- clean TiN(100) surface, reaction MoO2(acac)2 → MoO2(acac)* + acac* (MoO2(acac)2 = bis(acetylacetonato)dioxomolybdenum), 1.78 nm² cell: rev-vdW-DF2//r2SCAN+rVV10 (remark: not checked against measurements) reaction energy before product desorption, relative to the separated reactants -4.13 eV
- amorphous HfO2 with 6.7 OH per nm², reaction MoCl5 → MoCl4* + Cl* at a full inhibitor layer of bis(dimethylamino)dimethylsilane (bound by SiMe2(NMe2)2 + H* → SiC4H12N* + C2H7N; 1.7 per nm²), less one molecule per cell,, 1.19 nm² cell: optB88-vdW//r2SCAN+rVV10 (remark: not checked against measurements; in the adsorbed product the ligand only bridges to the surface; one patch of a glass that a learned potential made) reaction energy before product desorption, relative to the separated reactants -2.10 eV
- clean (0001) facet of Ru, reaction Hf(NMe2)4 → Hf(NMe2)3* + NMe2* (Hf(NMe2)4 = tetrakis(dimethylamido)hafnium) at a full inhibitor layer of pentanenitrile (bound by BuCN → C5H8N* + ½ H2; 2.5 per nm²), 1.57 nm² cell: r2SCAN+rVV10 (remark: not checked against measurements; the inhibitors move aside, over an unknown barrier) reaction energy before product desorption, relative to the separated reactants 0.19 eV
- amorphous SiO2 with 4.1 OH/nm², reaction [C2H3O2]* + Mo(MeCp)(CO)2(NO) → [C2H3O2]Mo(MeCp)(CO)(NO)* + CO (Mo(MeCp)(CO)2(NO) = dicarbonyl(methylcyclopentadienyl)(nitrosyl)molybdenum) at a full inhibitor layer of acetic acid (bound by AcOH + OH* → C2H3O2* + H2O; 3.4 per nm²), 1.45 nm² cell: rev-vdW-DF2//r2SCAN+rVV10 (remark: not checked against measurements; one patch of a glass that a learned potential made; the slab has a lower form) reaction energy before product desorption, relative to the separated reactants 0.81 eV, overall energy change of reaction from isolated reactants to isolated products 1.00 eV
- clean (110) facet of W, reaction Hf(NMe2)4 → C8H23HfN4* + H* (by C-H scission; Hf(NMe2)4 = tetrakis(dimethylamido)hafnium) at a full inhibitor layer of acetone (bound by acetone → C3H5O* + ½ H2; 4.7 per nm²), 1.48 nm² cell: optB88-vdW//r2SCAN+rVV10 (remark: not checked against measurements; a product has no bond to the surface, and might desorb) reaction energy before product desorption, relative to the separated reactants 0.10 eV
- (2×1)-reconstructed Si0.5Ge0.5(100) with each dimer atom capped by one H, reaction MoO2Cl2 → MoO2Cl2* (in which the surface's Ge-Si bond parts), 1.22 nm² cell: HSE06-D3(BJ)//r2SCAN+rVV10 (remark: not checked against measurements; a structure isn't fully relaxed; one random arrangement of the alloy) ΔE_rxn (separated reactants → adsorbed products, surface annealed) -1.29 eV
- amorphous WO3 with 4.1 OH per nm² (a model of tungsten's native oxide), reaction O-H* + MoCl5 → O-MoCl4* + HCl at a full inhibitor layer of trimethoxy(propyl)silane (bound by Si(nPr)(OMe)3 + H* → SiC5H13O2* + CH4O; 2.0 per nm²), 1.46 nm² cell: HSE06-D3(BJ)//r2SCAN+rVV10 (remark: not checked against measurements; a surface atom is drawn up, over an unknown barrier; one patch of a glass that a learned potential made) reaction energy before product desorption, relative to the separated reactants -0.67 eV, overall energy change of reaction from isolated reactants to isolated products -0.01 eV
- Co native oxide surface model: wurtzite CoO(0001), 5.7 OH/nm², all bridging, reaction O-[C6H11]* + Hf(NMe2)4 → O-Hf(NMe2)3* + [C6H11]NMe2* (Hf(NMe2)4 = tetrakis(dimethylamido)hafnium) at a full inhibitor layer of 3-hexyne (bound by hexyne + H* → C6H11*; 2.8 per nm²), less one molecule per cell,, 1.40 nm² cell: HSE06-D3(BJ)//r2SCAN+rVV10 (remark: not checked against measurements) reaction energy before product desorption, relative to the separated reactants -0.60 eV
- clean (111) facet of Cu, reaction Ru(tmm)(CO)3 → Ru(tmm)(CO)2* + CO* (Ru(tmm)(CO)3 = tricarbonyl(trimethylenemethane)ruthenium) at a full inhibitor layer of 1,2,4-triazole (bound by triazole → C2H2N3* + ½ H2; 5.4 per nm²), less one molecule per cell,, 1.48 nm² cell: rev-vdW-DF2//r2SCAN+rVV10 (remark: not checked against measurements; a spectator ligand has slipped on or left its metal; the inhibitors move aside, over an unknown barrier) reaction energy before product desorption, relative to the separated reactants 1.05 eV
- a-Si3N4 surface at coverages of 4.3 nm⁻² for F and 4.3 nm⁻² for NH, reaction Hf(OtBu)4 → Hf(OtBu)3* + OtBu* (opening one of the surface's Si-N bonds; Hf(OtBu)4 = tetrakis(tert-butoxo)hafnium), 1.16 nm² cell: optB88-vdW//r2SCAN+rVV10 (remark: not checked against measurements; its edge-sharing tetrahedra may be unusually reactive; one patch of a glass that a learned potential made; the slab has a lower form) reaction energy before product desorption, relative to the separated reactants -1.38 eV
- clean (110) facet of Mo, reaction C4H7O* + H2 → C4H8O + H* at a full inhibitor layer of butanoic acid (bound by nPrCOOH → C4H7O* + O* + ½ H2; 3.9 per nm²), 1.54 nm² cell: RPBE//r2SCAN+rVV10 (remark: r2SCAN+rVV10 missed its lab check on layers' densities and losses) reaction energy before product desorption, relative to the separated reactants -0.12 eV, overall energy change of reaction from isolated reactants to isolated products -0.16 eV, overall energy change from isolated reactants to isolated products (with annealing of the surface) -0.35 eV, ΔE_des (gaseous product) -0.04 eV
- amorphous Al2O3 with 7.2 OH/nm², reaction MoCl5 → MoCl4* + Cl* at a full inhibitor layer of pinacolborane (bound by HBpin + H* → BC6H12O2* + H2; 2.7 per nm²), less one molecule per cell,, 1.11 nm² cell: optB88-vdW//r2SCAN+rVV10 (remark: not checked against measurements; one patch of a glass that a learned potential made; the slab has a lower form) reaction energy before product desorption, relative to the separated reactants -0.91 eV